[PBEsol on HSE06 geometries] AlN (aluminium nitride), Ga_Al–Ca_Al, charge 0, spin 1/2, about C1 symmetry, nucleus: Al with 4 N at 1.86 to 1.90 Å, 1.9 Å from the atom with the most spin: quadrupole coupling eQVzz/h of ²⁷Al = 4.92 MHz, net spin on the atom (in its Voronoi cell) = -0.001 electrons